* LiSiBO4 [C2221]: r²SCAN volumetric mass density 2.78 g/cm^3, formation energy ΔEcp relative to the most competing phases 51 meV/atom, crystal binding energy relative to isolated atoms 6.12 eV atom⁻¹
* LiNiAsO4 [Imma]: r2SCAN+U volumetric mass density 5.03 g/cm^3, formation energy ΔEcp relative to the most competing phases 2 meV/atom
* Li5Lu2B2 [P-6m2, No. 187]: PBE volumetric mass density 3.95 g/cm^3, formation energy ΔEcp relative to the most competing phases 44 meV/atom, crystal binding energy relative to isolated atoms 3.39 eV atom⁻¹, total DOS at the Fermi energy 0.54 per eV per atom
* Ca4MnO5 [R-3m, No. 166]: r²SCAN volumetric mass density 3.74 g/cm^3, formation energy ΔEcp relative to the most competing phases 24 meV/atom, crystal binding energy relative to isolated atoms 5.51 eV atom⁻¹
* PmPd6Bi [P4/mmm, No. 123]: r²SCAN volumetric mass density 11.74 g/cm^3, total DOS at the Fermi energy 0.266 per eV per atom
* CsTlF3 [Fm-3m, No. 225]: r²SCAN volumetric mass density 5.97 g/cm^3, formation energy ΔEcp relative to the most competing phases -2 meV/atom, crystal binding energy relative to isolated atoms 3.52 eV atom⁻¹
* B2 LuHg: r²SCAN volumetric mass density 13.17 g/cm^3, crystal binding energy relative to isolated atoms 2.91 eV atom⁻¹, total DOS at the Fermi energy 0.52 per eV per atom
* Cs2LiCl3 [Cmcm, No. 63]: r2SCAN+rVV10 volumetric mass density 3.42 g/cm^3, formation energy ΔEcp relative to the most competing phases 9 meV/atom, crystal binding energy relative to isolated atoms 3.45 eV atom⁻¹
* U2N2Te [I4/mmm, No. 139]: r2SCAN+rVV10 volumetric mass density 10.96 g/cm^3, crystal binding energy relative to isolated atoms 6.50 eV atom⁻¹; vs lab value: density 10.64 g/cm³ ((Na0.25Bi0.75)2O2Cl type, X-ray density)
* Li2Th3Sb2O4 [I4/mmm, No. 139]: PBEsol volumetric mass density 8.54 g/cm^3
* Pb2OICl [Cmme, No. 67]: r2SCAN+rVV10 volumetric mass density 7.32 g/cm^3, formation energy ΔEcp relative to the most competing phases 4 meV/atom, crystal binding energy relative to isolated atoms 3.57 eV atom⁻¹
* KCN [I4mm, No. 107]: r2SCAN+rVV10 volumetric mass density 1.67 g/cm^3, crystal binding energy relative to isolated atoms 4.86 eV atom⁻¹; vs lab value: KCN (Fm-3m): density 1520 kg/m³ (289 K)
* La3Rh3Sb4 [I-43d, No. 220]: r²SCAN volumetric mass density 8.15 g/cm^3, formation energy ΔEcp relative to the most competing phases 101 meV/atom, crystal binding energy relative to isolated atoms 4.84 eV atom⁻¹, total DOS at the Fermi energy 0.69 per eV per atom
* TiVN2 [R-3m], no spin: r²SCAN volumetric mass density 5.83 g/cm^3, crystal binding energy relative to isolated atoms 6.29 eV atom⁻¹, total DOS at the Fermi energy 0.539 per eV per atom
* BaPtH6 [R-3m, No. 166]: PBE volumetric mass density 5.69 g/cm^3, formation energy ΔEcp relative to the most competing phases -70 meV/atom, crystal binding energy relative to isolated atoms 3.02 eV atom⁻¹
* ScAgSn [Ima2, No. 46]: r²SCAN volumetric mass density 7.07 g/cm^3, formation energy ΔEcp relative to the most competing phases 9 meV/atom, crystal binding energy relative to isolated atoms 3.88 eV atom⁻¹, total DOS at the Fermi energy 0.19 per eV per atom